Formula, Space group, Method, Remark, Result
cubic Mg6Tl2N, "Fm-3m, no. 225", rev-vdW-DF2, -, mean atomic volume 19 Å3/atom
Ba4GeP, P4/mmm, MACE-MPA-0 (machine-learned potential), without LO-TO splitting, highest Γ-point phonon frequency 146 cm-1
Zr3Ru2NiGa3, P-62m, PET-OMat-S (machine-learned potential), without LO-TO splitting, highest Γ-point phonon frequency 224 cm-1
monoclinic KNaN2Cl, "C2/m, no. 12", PET-MAD-S 1.6 (machine-learned potential), -, ΔEf -1.0 eV atom⁻¹
tetragonal Sc3Pd2Au, "P4/mmm, no. 123", r2SCAN+rVV10, -, ΔEf -0.9 eV atom⁻¹
BaCaTiSnO6, F-43m, DFT (PBEsol), -, frequency of the highest optical mode at Γ in the computed cell 805.9 cm-1
orthorhombic Pb3ZnS4, "Amm2, no. 38", MACE-MPA-0 (machine-learned potential), -, wavenumber of the lowest-lying optical phonon at the Brillouin zone centre (negative if imaginary) -93.60 cm-1
monoclinic Nb5Hf, "C2/m, no. 12", HSE12s+SOC, -, calculated band-gap energy 0.0 eV